Simulation summary

transition-state theory on r2SCAN+rVV10 run on hydrogenated amorphous silicon carbide (SiC:H) with 42% H (modelled as Si40C44H60), reaction Si-H + H2S → Si-SH + H2 of one molecule with one Si-H bond, at one 1.51 Å bond picked as typical, with the attacked Si bonded to 1 H and 3 C, and the leaving H to 1 Si (remark: not checked against measurements; the glass is a bond-switching model; no tunnelling or back reaction) finished: log10(A/s⁻¹) at 25 °C (ZPE term included in A) = 14.0, base-10 logarithm of the unimolecular rate constant in s⁻¹ for reaction of the pre-reactive complex at 400 °C = -5.3, log₁₀ k_eff (effective rate per bond in s⁻¹, equilibrium with 1 bar gas, 400 °C) = -14.7, log10(A/s⁻¹) at 400 °C (ZPE term included in A) = 13.3, base-10 logarithm of the unimolecular rate constant in s⁻¹ for reaction of the pre-reactive complex at 900 °C = 2.5, log₁₀ k_eff (effective rate per bond in s⁻¹, equilibrium with 1 bar gas, 900 °C) = -6.0